thermal ALD Ir on Ir(211) (metal precursor Ir(MeCp)(COD), reactant gas O2), doses: 10 Pa for 2 s then 100 Pa for 10 s, with 5 s purges, cod: 1,5-cyclooctadiene / a mean-field microkinetic model on r2SCAN+rVV10//rev-vdW-DF2 (worse than guessing on published processes) (remark: this model missed its lab check; every site acts as a step edge in the model; the precursor already loosens a ligand as it lands; the model has no sink for the precursor's carbon, so any that stays limits growth; self-limited growth; the cycles swing, perhaps falsely, and their mean is taken) / net Ir growth per cycle (300 °C) 1.6 atoms/nm²